compound & symmetry & system & theory & result & measured \\
\hline
vacancy-ordered double perovskite Rb$_2$TeCl$_6$ & - & gap: HSE06 & the Bethe-Salpeter equation (on r²SCAN's bands, from HSE06's gap) & optical gap (first bright exciton, based on the HSE06 fundamental gap) 2.68 eV & - \\
NaB$_2$PO$_6$ & P4$_3$ & - & r²SCAN, of the electrons alone, at long wavelengths & refraction index 1.609; double refraction 0.001 & - \\
Ga2Te3 & Cc & - & HSE & computed smallest direct gap 1.58 eV; computed energy gap including spin-orbit interaction 1.17 eV & Ga2Te3 (defect zincblende, F-43m): band gap = 1.35 eV \\
AlSb & - & - & r²SCAN+rVV10 & ρ$_{calc}$ 4.23 g/cm³; formation energy with respect to competing phases -238 meV atom⁻¹; E$_{coh}$ per atom 3.51 eV per atom & density = 4.26 g/cm³ (300 K), cohesive energy = 160 kcal/mol \\
Ba2PbWO6 & R-3 & - & r²SCAN & hole effective mass in the heaviest direction 0.60 m0; energy separation between the highest and second-highest valence bands at the VBM k-point 1.62 eV; minimum interband spacing to the next-higher band over near-edge electron states 0.32 eV; minimum splitting between the top two valence bands near the VBM 1.20 eV; energy separation between the CBM and the opposite-spin conduction band edge 0.00 eV; magnitude of the exchange splitting of the valence band edge 0.00 eV & - \\
MgIn2S4 & Imma & - & r²SCAN & magnetic moment per atom 0.0 μB/atom & - \\
PbCdCl$_4$ & I4$_1$/a & - & r²SCAN+rVV10 & magnetic moment per atom 0.0 μB/atom & - \\
Rb$_2$LiSc(BO$_3$)$_2$ & P$\bar{3}$m1 & - & r²SCAN, on the structure from HSE06 & electronic contribution to the dielectric constant (r2SCAN) 3.09 & - \\
TaAu2 & Immm & - & r²SCAN & cell volume per atom 17 Å³/atom & - \\
YNiP & P$\bar{6}$m2 & - & r²SCAN & bandwidth of hyperbolic dispersion 0.00 eV; CIE 1976 a,b chroma 23; CIELAB L* 71; colour coordinate a* 6; colour coordinate b* 22; smallest eigenvalue of the plasma frequency tensor 3.67 eV & - \\
KScW$_2$O$_8$ & P$\bar{3}$m1 & - & r²SCAN & cell volume per atom 17 Å³/atom & - \\
Zr$_6$PdSb$_2$ & P$\bar{6}$2m & - & GGA-PBEsol & intrinsic resistivity at 300 K 47 μΩ·cm & - \\
Pt(CN)$_2$ & Cm & - & r²SCAN & cell volume per atom 19 Å³/atom & - \\
NaCoO$_2$ & P6$_3$/mmc & temperature: 300 & Boltzmann equation in PET-MAD, on a structure that the potential relaxed and DFT didn't & 4ph share of the total scattering rate of heat-carrying phonons at 300 K (phonon BTE with an ML potential) 9 %; κ-weighted median phonon MFP (MLIP, BTE, 300 K) 42.3 nm & - \\
PaB2 & P6/mmm & - & r²SCAN & cell volume per atom 12 Å³/atom & - \\
La$_2$SnTe & R$\bar{3}$m & - & GGA-PBE & formation enthalpy -1.2 eV per atom & - \\